Simulation summary

At the hybrid DFT (HSE06) level, beta-Sn (I41/amd) shows a ΔEf of 0.11 eV per atom. In experiments on Sn (grey, Fd-3m), the formation enthalpy is -2.1 kJ/mol (relative to white Sn).